In<sub>2</sub>Al<sub>5</sub>AsSb<sub>3</sub>P<sub>3</sub> [Cm, monoclinic] | DFT-PBEsol | mean distance from Sb to its 4 nearest neighbours: 2.682 Å | mean distance from P to its 4 nearest neighbours: 2.454 Å
Cu<sub>5</sub>SbAsO<sub>10</sub> [P1, triclinic] | DFT (r2SCAN) | mean distance from Sb to its 4 nearest neighbours: 1.889 Å
In2GaAlSb4 [Cm] | DFT-PBEsol | mean distance from Sb to its 4 nearest neighbours: 2.739 Å
In3AlSb3P [Pmm2] | DFT-PBE | mean distance from Sb to its 4 nearest neighbours: 2.816 Å
In<sub>3</sub>Al<sub>3</sub>P<sub>3</sub>Sb<sub>2</sub>As [Pmm2, orthorhombic] | DFT-PBE | mean distance from Sb to its 4 nearest neighbours: 2.750 Å
Ga<sub>2</sub>Al<sub>3</sub>As<sub>2</sub>Sb<sub>3</sub> [Cm, monoclinic] | DFT-PBE | mean distance from Sb to its 4 nearest neighbours: 2.673 Å
MnCoBi<sub>3</sub>Sb [Pm, monoclinic] | DFT-PBE | mean distance from Sb to its 4 nearest neighbours: 2.727 Å | mean distance from Bi to its 4 nearest neighbours: 2.822 Å
MnCoBiSb<sub>3</sub> [Pm, monoclinic] | DFT-PBE | mean distance from Sb to its 4 nearest neighbours: 2.706 Å | mean distance from Bi to its 4 nearest neighbours: 2.774 Å
GaAl<sub>3</sub>SbAs<sub>3</sub> [Pm, monoclinic] | DFT (r2SCAN) | mean distance from Sb to its 4 nearest neighbours: 2.613 Å | mean distance from As to its 4 nearest neighbours: 2.481 Å
In<sub>2</sub>Ga<sub>2</sub>AlSbAs<sub>4</sub> [Cm, monoclinic] | DFT-PBE | mean distance from Sb to its 4 nearest neighbours: 2.706 Å | mean distance from As to its 4 nearest neighbours: 2.582 Å
Ca<sub>2</sub>Cd<sub>2</sub>SbAsI<sub>2</sub> [Fmm2, orthorhombic] | DFT-PBE | mean distance from Sb to its 4 nearest neighbours: 2.918 Å
In2Ga2AlSb5 [Cm] | DFT-PBE | mean distance from Sb to its 4 nearest neighbours: 2.766 Å
Ga<sub>3</sub>Al<sub>5</sub>Sb<sub>8</sub> [Cm, monoclinic] | DFT (r2SCAN) | mean distance from Sb to its 4 nearest neighbours: 2.670 Å
In<sub>3</sub>GaPSb<sub>2</sub>As [Pmm2, orthorhombic] | DFT-PBEsol | mean distance from Sb to its 4 nearest neighbours: 2.742 Å
InGaSbP [Cm, monoclinic] | DFT-PBEsol | mean distance from Sb to its 4 nearest neighbours: 2.718 Å | mean distance from P to its 4 nearest neighbours: 2.471 Å
InGa2AlSb2As2 [Cm] | DFT (r2SCAN) | mean distance from Sb to its 4 nearest neighbours: 2.669 Å | mean distance from As to its 4 nearest neighbours: 2.547 Å